Computed values

According to r²SCAN, LuPa3N4 (P4/nmm) has a V/N of 15 Å³/atom.

At the r²SCAN level, Nb3Cu2Pb2 (Cmmm) shows an E_form of 0.1 eV atom⁻¹.

According to r2SCAN+rVV10, the (100) surface of Ca3SnSe4 (Pm-3m) has a specific surface energy of 0.5 J/m².

At the r²SCAN level, ordered Rb0.5Li0.5Al4VO9 (P-3m1) shows a density of 3.44 g/cm³, a formation energy with respect to competing phases of 52 meV atom⁻¹ and a cohesive energy per atom of 6.06 eV atom⁻¹.